Calculated properties

Ge(C2H5NO2)(OH)(H2O)⁺ (aq), trigonal pyramidal, singlet, ligand bound by 1 carboxyl O, protonated at amine N; ligand, in any protonation state: glycinate / ωB97M-V/SMD//B3LYP-D4 with 12 explicit outer waters / net intrinsic atomic orbital charge of the outer-sphere water molecules 0.23 e
Zr(C2O4)(OH)(H2O)4⁺ (aq), pentagonal bipyramidal, singlet, ligand bound by 2 carboxyl O; ligand, in any protonation state: oxalate / ωB97M-V/SMD//B3LYP-D4 with 12 explicit outer waters / net intrinsic atomic orbital charge of the outer-sphere water molecules 0.55 e
[As(PO4)(OH)2]²⁻ in aqueous solution, trigonal pyramidal, singlet, ligand bound by 1 phosphoryl O; ligand, in any protonation state: phosphate / ωB97M-V/SMD//B3LYP-D4 with 12 explicit outer waters / net intrinsic atomic orbital charge of the outer-sphere water molecules -0.68 e
[Hg(C2H3O2)2(H2O)4] species in an aqueous medium, octahedral, singlet, ligand bound by 2 carboxyl O; ligand, in any protonation state: acetate / ωB97M-V/SMD//B3LYP-D4 with 12 explicit outer waters / net intrinsic atomic orbital charge of the outer-sphere water molecules -0.09 e
[CrI(H2O)5]²⁺ complex in water, oct., spin mult. 4 / ωB97M-V/SMD//B3LYP-D4 with 12 explicit outer waters / net intrinsic atomic orbital charge of the outer-sphere water molecules 0.77 e
aqueous [Ga(C3H2O4)3]³⁻ ion, octahedral, singlet, ligand bound by 6 carboxyl O; ligand, in any protonation state: malonate / ωB97M-V/SMD//B3LYP-D4 with 12 explicit outer waters / net intrinsic atomic orbital charge of the outer-sphere water molecules -0.71 e
aqueous [Ce(C2H7O7P2)(H2O)6]²⁺, square antiprismatic, doublet, ligand bound by 2 phosphoryl O, protonated at alcohol O and phosphoryl O ×3; ligand, in any protonation state: 1-hydroxyethane-1,1-diphosphonate / ωB97M-V/SMD//B3LYP-D4 with 12 explicit outer waters / net intrinsic atomic orbital charge of the outer-sphere water molecules 0.70 e
[MoO(NO3)(OH)2(H2O)2] species in an aqueous medium, octahedral, doublet, ligand bound by 1 O; ligand, in any protonation state: nitrate / ωB97M-V/SMD//B3LYP-D4 with 12 explicit outer waters / net intrinsic atomic orbital charge of the outer-sphere water molecules 0.08 e
monoanion [Cu(C7H5O3)(OH)]⁻ in water solution, linear, singlet, ligand bound by 1 carboxyl O, protonated at phenolic O; ligand, in any protonation state: salicylate / ωB97M-V/SMD//B3LYP-D4 with 12 explicit outer waters / net intrinsic atomic orbital charge of the outer-sphere water molecules -0.34 e
aqueous [Ce(H2PO2)(H2O)7]²⁺, dodecahedral, doublet, ligand bound by 1 O; ligand, in any protonation state: hypophosphite / ωB97M-V/SMD//B3LYP-D4 with 12 explicit outer waters / net intrinsic atomic orbital charge of the outer-sphere water molecules 0.42 e
[Ta(C7H4O3)(OH)3(H2O)] species in an aqueous medium, octahedral, singlet, ligand bound by 1 carboxyl O and 1 phenolic O; ligand, in any protonation state: salicylate / ωB97M-V/SMD//B3LYP-D4 with 12 explicit outer waters / net intrinsic atomic orbital charge of the outer-sphere water molecules 0.24 e
aqueous [Ba(C2H7O7P2)(H2O)6]⁺, dodecahedral, singlet, ligand bound by 2 phosphoryl O, protonated at alcohol O and phosphoryl O ×3; ligand, in any protonation state: 1-hydroxyethane-1,1-diphosphonate / ωB97M-V/SMD//B3LYP-D4 with 12 explicit outer waters / net intrinsic atomic orbital charge of the outer-sphere water molecules 0.33 e
[Pb(C10H12N2O8)]²⁻ in aqueous solution, roughly trigonal prismatic, singlet, ligand bound by 2 amine N and 4 carboxyl O; ligand, in any protonation state: ethylenediaminetetraacetate / ωB97M-V/SMD//B3LYP-D4 with 12 explicit outer waters / net intrinsic atomic orbital charge of the outer-sphere water molecules -0.58 e
aqueous [Sr(C3H3O4)(H2O)6]⁺, dodecahedral, singlet, ligand bound by 2 carboxyl O, protonated at carboxyl O; ligand, in any protonation state: malonate / ωB97M-V/SMD//B3LYP-D4 with 12 explicit outer waters / net intrinsic atomic orbital charge of the outer-sphere water molecules 0.46 e
[Cu(C4H5NO4)(H2O)2] species in an aqueous medium, square pyramidal, doublet, ligand bound by 1 amine N and 2 carboxyl O; ligand, in any protonation state: L-aspartate / ωB97M-V/SMD//B3LYP-D4 with 12 explicit outer waters / net intrinsic atomic orbital charge of the outer-sphere water molecules -0.07 e
[NbO(C2HO4)(C2O4)(H2O)2] species in an aqueous medium, pentagonal bipyramidal, singlet, ligand bound by 4 carboxyl O, protonated at carboxyl O; ligand, in any protonation state: oxalate / ωB97M-V/SMD//B3LYP-D4 with 12 explicit outer waters / net intrinsic atomic orbital charge of the outer-sphere water molecules 0.31 e
monoanion [TeF3(OH)2]⁻ in water solution, square pyramid, multiplicity 1 / ωB97M-V/SMD//B3LYP-D4 with 12 explicit outer waters / net intrinsic atomic orbital charge of the outer-sphere water molecules -0.22 e
[Co(C2H7O7P2)(H2O)4]²⁺ complex in water, octahedral, singlet, ligand bound by 2 phosphoryl O, protonated at alcohol O and phosphoryl O ×3; ligand, in any protonation state: 1-hydroxyethane-1,1-diphosphonate / ωB97M-V/SMD//B3LYP-D4 with 12 explicit outer waters (remark: a species may have a lower form) / net intrinsic atomic orbital charge of the outer-sphere water molecules 0.92 e